We ran HSE06 on Ag4BrClF2 (Pmmn) and found that its theoretical bandgap is 1.79 eV.
When CaCu2Sn2 (C2/m) is calculated with r²SCAN, the theoretical bandgap is 0.00 eV.
We ran r²SCAN on monoclinic Rb2(NH3)2C2 (No. 12) and found that its theoretical bandgap is 4.26 eV.
We ran HSE06 on monoclinic Nb2PdTe4 (niobium palladium telluride) (No. 12) and found that its theoretical bandgap is 0.00 eV.
When monoclinic K2NaIn3Cl6 (potassium sodium indium chloride) (No. 12) is calculated with HSE06, the theoretical bandgap is 3.40 eV.
We ran HSE06 on orthorhombic CaAl4O7 (calcium aluminum oxide) (No. 31) and found that its theoretical bandgap is 5.57 eV.
We ran HSE06 on triclinic Sr13Mn8O30 (strontium manganese oxide) (No. 2) and found that its theoretical bandgap is 1.44 eV.
When monoclinic TiO5S (No. 15) is calculated with HSE06, the theoretical bandgap is 4.31 eV.
We ran r²SCAN on BaAuGe (P-6m2) and found that its theoretical bandgap is 0.00 eV.
When monoclinic Na6TlSb4 (sodium thallium antimonide) (No. 15) is calculated with HSE06, the theoretical bandgap is 0.00 eV.
We ran r²SCAN on tetragonal Zr2Ni3PtSi4 (zirconium nickel platinum silicide) (No. 115) and found that its theoretical bandgap is 0.00 eV.
We ran HSE06 on monoclinic Y2Ir2Si (yttrium iridium silicide) (No. 15) and found that its theoretical bandgap is 0.00 eV.